Calculated properties

VMg4O5 in R-3m, rhombohedral, temperature: 300
functional: r2SCAN+U
four-phonon contribution to the total scattering of heat-carrying phonons at 300 K (r2SCAN+U): 10.77 %
phonon mean free path at 50% cumulative lattice thermal conductivity at 300 K (BTE, r2SCAN+U): 22.9 nm